monoclinic Zn3Fe3(AsO4)4 in P21/c
functional: r2SCAN+U
density of states effective mass for electrons: 0.39 mₑ
conduction band effective density of states N_c at room temperature: 6.1e+18 cm^-3
separation between the lowest conduction band and the next one of the same spin: 0.78 eV
hole density-of-states effective mass: 13 mₑ
valence band effective density of states N_v at room temperature: 1.2e+21 cm^-3
energy offset ΔE to the next same-spin valence band: 0.00 eV

orthorhombic In2HfTeO8 in Cmmm
functional: r²SCAN
number of 5s electrons per indium atom in filled states: 0.5
occupied In 5s band centre relative to the VBM: -4.98 eV
number of 5p electrons per indium atom in filled states: 0.7
occupied In 5p band centre relative to the VBM: -3.41 eV
number of 5d electrons per hafnium atom in filled states: 1.6
occupied Hf 5d band centre relative to the VBM: -3.15 eV

Sc3RuSi3 in C2/m
functional: r²SCAN
intensity reflection coefficient at 450 nm: 46 %
intensity reflection coefficient at 550 nm: 43 %
intensity reflection coefficient at 633 nm: 43 %
intensity reflection coefficient at 650 nm: 43 %

rhombohedral K2PdTe3O12 in R-3m
functional: r²SCAN
pressure coefficient of the band gap dE_g/dP: 54.4 meV/GPa
calculated band gap volume deformation potential: -6.21 eV
calculated a_V (lowest direct gap): -6.28 eV
bulk modulus (K): 114 GPa